K$_{2}$PdS$_{2}$ [Pbam]; RS-DDH; computed energy gap: 2.48 eV
Li$_{3}$In [I4/mmm]; HSE12s; computed energy gap: 0.00 eV
IrIn$_{2}$ [Fddd], -1.5% biaxial strain in the (001) plane; DFT-HSE06; computed energy gap: 0.00 eV
Ga5AlP4Sb2 [Pmm2]; evGW0@r2SCAN; computed energy gap: 1.12 eV
C$_{28}$H$_{16}$S$_{2}$ [P2$_{1}$/c]; HSE06+D3(BJ); computed energy gap: 2.60 eV
C$_{8}$H$_{8}$BrNO$_{2}$ [P2$_{1}$], at 4 GPa; r2SCAN+D3(BJ)-ATM; computed energy gap: 2.48 eV
Hf5TaVC3 [P3m1]; r2SCAN+SOC; computed energy gap: 0.00 eV
H$_{2}$Mn$_{2}$O$_{3}$ [P-3m1]; DFT (LDA) (remark: not the ground state); computed energy gap: 0.00 eV
Co$_{6}$PdCu [Pmm2]; DFT (LDA); computed energy gap: 0.00 eV
TiCo$_{2}$Al$_{2}$ [R3m]; DFT-PBEsol; computed energy gap: 0.00 eV
S [Pnnm], +2.4% biaxial strain in the (010) plane, other dimensions held; evGW0@r2SCAN; computed energy gap: 3.98 eV [observed: unstrained S (Fddd): band gap = 2.5 eV]
ScBr$_{2}$I [C2/m], +2.4% biaxial strain in the (001) plane, other dimensions held; HSE06+D3; computed energy gap: 3.74 eV